DFT results

At the hybrid DFT (HSE06) level, cobalt tellurite (space group Pnma) shows a computed band gap of 3.86 eV.
At the DFT (r2SCAN) level, Y3RhGe2 (space group Pnma) shows a calculated density of 6.18 g/cm3, an E_compound − E_competing phases of 11 meV/atom, an energy of cohesion of 5.25 eV atom⁻¹ and a density of states at the Fermi level of 0.39 per eV per atom.
According to DFT (r2SCAN), LiSrCl3 (space group R3c) has a magnetic moment per atom of 0.00 Bohr magnetons per atom.
According to DFT (r2SCAN), Cu2NiO3 (space group Pmmn) has a calculated density of 6.63 g/cm3, an E_compound − E_competing phases of 44 meV/atom and an energy of cohesion of 4.35 eV atom⁻¹.